{"compound": "CdSbP(100)", "space_group": "C2", "system": "4.4 Å film", "method": "HISS", "ionisation energy [eV]": 5.06}
{"compound": "InBiSe2", "space_group": "R3m", "system": "(11-20) surface, 6.3 Å film", "method": "r2SCAN", "theoretical direct gap E_g,dir [eV]": 0.883}